## ZnZr$_{2}$N (space group R3m)
GGA-PBEsol results
θ$_{D}$ from the mean sound velocity: 404.7 K

## CsRbV$_{2}$N$_{4}$ (space group F$\bar{4}$3m)
SevenNet-0 (machine-learned potential) results
θ$_{D}$ from the mean sound velocity: 337.9 K

## Ti$_{2}$Pt$_{2}$GePb (space group R3m)
DFT-LDA results
θ$_{D}$ from the mean sound velocity: 280.2 K

## Ir$_{2}$ZnGa (space group P4/mmm)
HSE results
θ$_{D}$ from the mean sound velocity: 372.6 K